Calculated properties

- Ba6Zn3InGe4 (C2): r²SCAN average distance d_avg from Zn to the 3 nearest atoms 2.599 angstrom, average distance d_avg from In to the 3 nearest atoms 2.720 angstrom